First-principles data

HSE06//r2SCAN+rVV10 predicts that Cl-adsorbed β-Si₃N₄(10-10) (3.0 atoms/nm² added to the pristine surface) (surface unit cell of 1.32 nm²) (remark: a rebuilt layer, which a real surface needn't reach) has a shift of the vacuum level from the unmodified surface, relative to the potential deep in the slab of -0.06 eV.
RPBE//r2SCAN+rVV10 gives OH/H-terminated Si(100)-(2×1), one OH and one H per dimer with the OH all on one side of the row, with 2.5 OH per nm² replaced by Cl (surface unit cell of 1.18 nm²) (remark: r2SCAN+rVV10 missed its lab check on level shifts) a shift of the vacuum level from the unmodified surface, relative to the potential deep in the slab of 0.74 eV.
rev-vdW-DF2//r2SCAN+rVV10 predicts that initially bare InP(110), after adsorbing 2.7 F per nm² (1.47 nm² cell) (remark: a rebuilt layer, which a real surface needn't reach; r2SCAN+rVV10 missed its lab check on level shifts) has a shift of the vacuum level from the unmodified surface, relative to the potential deep in the slab of -0.02 eV.
rev-vdW-DF2//r2SCAN+rVV10 predicts that InGaZnO₄ (amorphous, OH-terminated, rearranged) with F substituted for OH at an areal density of 0.9 nm⁻² (surface unit cell of 1.16 nm²) (remark: one patch of a glass that a learned potential made) has a shift of the vacuum level from the unmodified surface, relative to the potential deep in the slab of 0.06 eV.
RPBE//r2SCAN+rVV10 predicts that (111)-oriented bixbyite In₂O₃ with 3.4 oxygen atoms per nm² of its clean surface exchanged for bromine at 2 Br per O (surface unit cell of 1.78 nm²) (remark: a rebuilt layer, which a real surface needn't reach) has a shift of the vacuum level from the unmodified surface, relative to the potential deep in the slab of 1.08 eV.
rev-vdW-DF2//r2SCAN+rVV10 gives m-HfO₂(-111), initially bare, θ(HBr) = 3.1 nm⁻² (surface unit cell of 1.31 nm²) (remark: a rebuilt layer, which a real surface needn't reach) a shift of the vacuum level from the unmodified surface, relative to the potential deep in the slab of 0.37 eV.
r2SCAN+rVV10 predicts that OH/H₂O-terminated GaN(0001) (3:1, one ligand on every top Ga) after OH-to-Cl exchange at 5.7 sites/nm² (surface unit cell of 1.05 nm²) (remark: a rebuilt layer, which a real surface needn't reach; the polar slab has an unscreened field; the starting surface has a lower form) has a shift of the vacuum level from the unmodified surface, relative to the potential deep in the slab of 0.86 eV.
rev-vdW-DF2//r2SCAN+rVV10 predicts that an initially clean α-Al₂O₃(0001) slab in which 0.7 oxygen atoms per nm² have each been exchanged for 2 F (surface unit cell of 1.37 nm²) has a shift of the vacuum level from the unmodified surface, relative to the potential deep in the slab of 0.54 eV.
r2SCAN+rVV10 gives initially bare AlN(10-10), after adsorbing 6.5 HCl per nm² (0.93 nm² cell) a shift of the vacuum level from the unmodified surface, relative to the potential deep in the slab of 2.22 eV.
RPBE//r2SCAN+rVV10 gives the clean p(2×2)-reconstructed Ge(100) surface with asymmetric (buckled) dimers after uptake of 6.3 HCl/nm² (surface unit cell of 1.28 nm²) (remark: a rebuilt layer, which a real surface needn't reach; r2SCAN+rVV10 missed its lab check on level shifts) a shift of the vacuum level from the unmodified surface, relative to the potential deep in the slab of 1.06 eV.
RPBE//r2SCAN+rVV10 gives hydroxylated α-cristobalite SiO₂(101) (4.9 single silanols/nm²) after adsorption of 2.5 HF/nm² (surface unit cell of 1.63 nm²) a shift of the vacuum level from the unmodified surface, relative to the potential deep in the slab of 0.51 eV.
rev-vdW-DF2//r2SCAN+rVV10 gives the hydroxylated (0001) face of hexagonal-phase La₂O₃ in a rearranged configuration with OH, after adsorbing 5.0 molecules of HCl per square nanometer (surface unit cell of 1.20 nm²) (remark: a rebuilt layer, which a real surface needn't reach) a shift of the vacuum level from the unmodified surface, relative to the potential deep in the slab of 2.96 eV.
RPBE//r2SCAN+rVV10 gives a rearranged form of bare β-Ga2O3(010), after replacing 2.9 O per nm² by 2 F each (1.37 nm² cell) (remark: a rebuilt layer, which a real surface needn't reach) a shift of the vacuum level from the unmodified surface, relative to the potential deep in the slab of -0.86 eV.
RPBE//r2SCAN+rVV10 predicts that 1L MoS₂, oxygen-for-sulfur substitution, 8.6 atoms/nm² (surface unit cell of 1.40 nm²) has a shift of the vacuum level from the unmodified surface, relative to the potential deep in the slab of 0.98 eV.
rev-vdW-DF2//r2SCAN+rVV10 gives an initially bare wurtzite ZnO(10-10) slab with 4.5 adsorbed HCl per nm² (surface unit cell of 1.34 nm²) a shift of the vacuum level from the unmodified surface, relative to the potential deep in the slab of 1.04 eV.
rev-vdW-DF2//r2SCAN+rVV10 gives initially bare (100)-oriented MgO after a surface uptake of 17.0 × 10¹⁴ HF/cm² (surface unit cell of 1.41 nm²) (remark: a rebuilt layer, which a real surface needn't reach) a shift of the vacuum level from the unmodified surface, relative to the potential deep in the slab of 2.15 eV.